Task: estimate the DFT (r2SCAN) result for orthorhombic V₂FeNi₅ [Cmmm] (on the lattice of V2FePt5) (remark: doubtful).
Answer: magnetic moment per atom 0.14 Bohr magnetons per atom